According to PBEsol on HSE06 geometries, substitutional copper in C (carbon) (Fd3̄m, #227) (charge +1, spin 1, about C3v symmetry, nucleus: C with 4 C at 1.54 to 1.56 Å, 2.95 Å from the atom with the most spin, mean of 3 alike) has an isotropic ¹³C hyperfine coupling constant of 2.80 MHz, a ¹³C anisotropic hyperfine parameter b (A∥ = a + 2b) of -0.46 MHz and an atomic spin population (Voronoi partitioning) of 0.011 electrons.
According to PBE0-D3(BJ), the gas-phase reaction Fe(CO)4(CNMe) → Fe(CO)3(CNMe) + CO (CNMe: methyl isocyanide) has a Fe-C bond distance to the departing ligand in the reactant complex of 1.782 Å, a total Mayer-Wiberg bond order to the leaving ligand of 0.81, a k_rel (relaxed force constant) of the bond undergoing dissociation of 309 N/m, a Σq_Bader over the atoms of the leaving ligand, reactant state of -0.15 e and a vertical bond dissociation energy, electronic energy only of 256 kJ/mol.